Simulation summary

compound; case; method; ²⁷Al CQ [MHz]; spin density integrated over the atom's Voronoi cell [electrons]
alpha-aluminum oxide; C incorporated on the Al sublattice (C_Al), charge 0, spin 1/2, about C3 symmetry, nucleus: Al with 6 O at 1.83 to 2.12 Å, 3.17 Å from the atom with the most spin, mean of 3 alike; DD-PBE0 on HSE06 geometries; 4.97; 0.006